compound & space group & case & functional & remark & result \\
\hline
Hg2AsCl2 & C2/m & neutral As interstitial, 40-atom cell & HSE06 & - & calculated maximum gap around the Fermi energy 1.429 eV; calculated occupied-unoccupied gap 0.000 eV \\
Mg$_4$ZnIn$_5$(110) surface & P4/mmm & 6.7 Å thick & BEEF-vdW & - & workfunction 4.1 eV \\
CsIF(110) surface & I4/mmm & 9.3 Å thick & HSE12 & doubtful: it includes the strain energy of another functional's geometry & surface energy 0.1 J m-2 \\
CuSe$_2$Cl & P2$_1$/c & - & HISS+SOC & doubtful & m$_h$* (harmonic average over directions) 1.073 m_e \\
Mg$_2$Ag$_4$SnGeSe$_8$ & C2 & - & PBE0 & - & strong optical absorption onset E$_{onset}$ at 10 μm⁻¹ 3.005 eV; reflectivity at 589 nm 21.16 %; optical constant n at 589 nm 2.704; optical constant k at λ = 589 nm 0.005; optical constant n at 193 nm 2.234; optical constant k at λ = 193 nm 1.364 \\
Ca$_4$Mg$_2$Pd$_5$AuAs$_8$ & Amm2 & closely spaced dopants & PBEsol & - & DOS near E$_F$ (about ±0.4 eV) 0.348 states/eV per atom; pair interaction energy (negative = attractive) 0.023 eV \\
Cd$_2$OS(110) surface & I$\bar{4}$2d & 3.9 Å thick & HSE06 & - & ionization energy 6.6 eV \\
BaZnGa(010) surface & Pnma & 9.7 Å thick & vdW-DF2 & doubtful: it includes the strain energy of another functional's geometry & surface energy 0.3 J m-2 \\
Pb2CdSe2Te & Immm & (010) surface, 6.1 Å film & MS-B86bl & doubtful: it includes the strain energy of another functional's geometry & surface energy 0.0 J m-2 \\
HfZr$_{11}$Al$_{12}$ & Imm2 & - & HISS & - & DOS near E$_F$ (about ±0.4 eV) 0.485 states/eV per atom \\
La3AlO & Cmcm & (100) surface, 5.7 Å film & PBEsol & - & surface energy 1.0 J m-2 \\
BaSrTiNbO$_6$ & F$\bar{4}$3m & Sc atom occupying a Sr lattice site (Sc$_{\mathrm{Sr}}$), 1 in every 4 substituted & PBEsol & doubtful: the k-mesh, or the interpolation on it, may be too coarse & DOS near E$_F$ (about ±0.4 eV) 0.263 states/eV per atom \\
Sc$_2$MnNi$_2$ & C2/m & Pt atom occupying a Ni lattice site (Pt$_{\mathrm{Ni}}$), 1 in every 12 substituted & r²SCAN & - & DOS near E$_F$ (about ±0.4 eV) 0.708 states/eV per atom; net spin magnetisation per cell 0.041 Bohr magnetons; largest local spin magnetic moment μ$_{spin}$ 3.844 Bohr magnetons \\
BaSiF$_6$(11$\bar{2}$0) surface & R$\bar{3}$m & 3.6 Å thick & PBEsol & - & ionization energy 8.4 eV \\
BaOsO$_3$ & Pm$\bar{3}$m & - & vdW-DF & - & DOS near E$_F$ (about ±0.4 eV) 0.653 states/eV per atom; spin polarization near E$_F$ -2.48 %; largest local spin magnetic moment μ$_{spin}$ 0.433 Bohr magnetons \\
FeSi2 & Cmce & Cl substituting for Si (site 1 of 2), 1 in 16 & PBEsol+DMFT & - & largest local d moment surviving at long times in the paramagnet 0.191 Bohr magnetons; largest equal-time local magnetic moment of any d shell 1.631 Bohr magnetons \\